DFT results

clean Si(001) (2×1) with two atomic layers of Ge on top, reaction Ge2H6(g) → GeH3* + GeH3* (dissociative adsorption; the two halves go to facing atoms of two dimer rows) at whichever two nearby dimer atoms give the lowest path (bare Ge and bare Ge), 2.36 nm² surface cell | RPBE//r²SCAN+rVV10 (remark: not checked against measurements) | E<sub>ads</sub> before reaction (negative = bound) 0.18 eV | reaction energy relative to the separated reactants -0.43 eV | energy of reaction from isolated reactants to product, at the best site identified -0.99 eV
the reaction SiH2CH3* → CH3* + SiH2* on Si-terminated tetragonal MoSi2(112) | optB88-vdW//rev-vdW-DF2 (remark: the same calculation in rev-vdW-DF2 missed its lab check; only an estimate, as no saddle converged) | activation energy (E<sub>a</sub>) relative to the adsorbed reactant state 1.02 eV
Rh vacancy on the Al-terminated (210) surface of CsCl-type RhAl, without reconstruction, thermodynamically most stable termination | PBEsol + transition-state theory with r²SCAN vibrations (remark: the same calculation in r2SCAN missed its lab check on pure metals' adatoms) | log10 D of the defect itself, not weighted by its concentration, in cm²/s at 300 °C along [001] -18.1 | log10(δD_s / cm³ s⁻¹) at 100 °C along [001], stoichiometric crystal -47.7 | log10(δD_s / cm³ s⁻¹) at 300 °C along [001], stoichiometric crystal -34.2 | log10(δD_s / cm³ s⁻¹) at 400 °C along [001], stoichiometric crystal -30.4
the gas-phase ion-pair formation e⁻ + OsO3F2 → OsO3F⁺ + F⁻ + e⁻ | B2GP-PLYP-D3(BJ)//ωB97X-D3(BJ) (remark: not checked against measurements) | thermodynamic threshold (T = 0 K) 9.08 eV
AlIr (space group Pm-3m, cubic), freestanding 0.64-nm-thick (110)-oriented thin film, thickness: 3 atomic layers, adsorbate: N (ordered, top side only), coverage: 7.9 atoms/nm² | PBEsol + non-self-consistent spin-orbit coupling on rescaled r²SCAN geometries | density of states at the Fermi energy per conductor atom 0.746 states/(eV atom)
gas-phase dissociation Ru(allyl)(CO)3⁻ → Ru(allyl)(CO)2⁻ + CO | ωB97M-V//ωB97X-D3(BJ) (remark: not checked against measurements) | reaction energy for dissociation at 0 K 1.36 eV
a-SiO<sub>2</sub> with 4.1 surface OH sites per nm², etch step (*O)Si(OH)3 + H3PO4(g) → *OH + Si(OH)3(OPO(OH)2)(g) (H3PO4 breaking the last Si-O back bond; once the site has reacted with 2 H2O), Si site, reactant r(Si-O) = 1.61, 1.61, 1.63, 1.65 Å, rupture of the 1.63 Å bond, A<sub>cell</sub> = 1.45 nm² | transition-state theory on HSE06-D3(BJ)//r²SCAN+rVV10 (remark: r2SCAN+rVV10 missed its lab check on barriers; a higher saddle may lie on the way; one patch of a glass that a learned potential made; one site of one small amorphous model; the products lie above the transition state; the surface is metastable, as it has a lower form) | log10(r/s⁻¹) for barrier crossing per vacant site from the gas at 1 Torr and 600 °C -4.9 | log10 of the rate constant in s⁻¹ for reaction from the adsorbed state at 25 °C -21.7 | log10 of the rate constant in s⁻¹ for reaction from the adsorbed state at 250 °C -7.8 | log10 of the rate constant in s⁻¹ for reaction from the adsorbed state at 600 °C -0.4
aqueous-phase H<sub>2</sub>O<sub>2</sub> oxidation of the Ge-H bond in the GeH(GeH<sub>3</sub>)<sub>2</sub>-H cluster model of Ge, one-step oxidation, [etchant] = 1 M, 6 extra explicit H2O | PBE0-D3(BJ)/SMD//B3LYP-D4 (remark: this method missed its lab check; B3LYP-D4 and ωB97M-V disagree, so the saddle may be misplaced; ωB97M-V's barriers for Ge and SiGe are far above those from measured etch rates) | Δ‡G at 25 °C (greatest increase from the reactants or any preceding local minimum) 127.3 kJ/mol | decadic logarithm of the Eyring–Polanyi rate per bond in s⁻¹ at 25 °C with etchant at 1 mol dm⁻³ -9.5